trigonal BaLaAl2Ge2 in P-3m1, no. 164 / MS-PBEl / density of states N(E) averaged over approximately EF ± 0.2 eV 0.408 states/eV per atom
NbS in P-3m1, Pb substituting for Nb, 1 in 18 / HSE06 hybrid DFT / ΔE_sub 3.68 eV
Ca3HfTi2Ir3Ga3 in Imm2 / DFT (PBEsol) / ΔHf -0.45 eV atom⁻¹
NbRhCoGa in F-43m / DFT (PBEsol) (remark: without LO-TO splitting) / maximum zone-center phonon frequency (no LO-TO splitting) 198 cm⁻¹
tetragonal LaNiAs2(1 0 0) surface in P4/nmm, no. 129, slab thickness = 9.9 Å / DFT (PBEsol) / calculated E_gap 0.00 eV
TlCdF2Br in P4mm / r2SCAN+rVV10 / calculated E_gap 3.06 eV
hexagonal TaNiCu(11-20) surface in P-6m2, no. 187, slab thickness = 4.1 Å / rMS-RPBEl (remark: doubtful: it includes the strain energy of another functional's geometry) / surface energy σ 2.25 J/m^2
CaYCuSTe2 in Cmcm, Bi substituting for Ca, 1 in 6 / DFT (PBEsol) / ΔE_sub 4.18 eV
Pd7B3 in P63mc / DFT (PBEsol) / density of states N(E) averaged over approximately EF ± 0.4 eV 0.343 states/eV per atom
tetragonal BaCuAs(1 1 0) surface in I4_1md, no. 109, slab thickness = 9.4 Å / r2SCAN meta-GGA / E_vac − E_CBM 2.59 eV
tetragonal Rh2CoAl4 in P4/mmm, no. 123, neutral argon interstitial (Ar_i), 28 atoms per supercell / r2SCAN meta-GGA / largest atomic shift in the host crystal 2.731 Å
Sc3Ru2In3 in P31m, neutral In-on-Sc antisite, 24-atom cell / HSE12s / density of states N(E) averaged over approximately EF ± 0.4 eV 0.514 states/eV per atom